Calculated properties

With B2GP-PLYP-D3(BJ)//ωB97X-D3(BJ), we obtain for gaseous NbFCl4 (name: tetrachlorofluoroniobium) (remark: not checked against measurements) a vertical ionisation energy (VIE) of 11.39 eV, an adiabatic ionization potential of 10.39 eV, an EA_v of 2.36 eV, an adiabatic EA of 3.08 eV and an anion VDE of 3.33 eV.